{"compound": "InGaZnO4 with an amorphous structure", "system": "O atom (neighbours Ga at 1.85 Å (which has 4 O), Zn at 1.87 Å (3 O), Zn at 1.95 Å (4 O); 3.82 Å from the defect) at an O vacancy holding one H (charge +1; as H on metal; the missing O was bonded to 2 In and 1 Zn; nearest metals In at 2.0 Å, In at 2.2 Å, Zn at 2.6 Å, Ga at 3.4 Å and Ga at 3.6 Å)", "method": "LAK on r2SCAN geometries", "remark": "such values missed their lab check; a learned potential made the glass; includes a lasting rearrangement of the glass", "quadrupole coupling C_Q of ¹⁷O [MHz]": 3.98, "field-gradient asymmetry η": 0.18}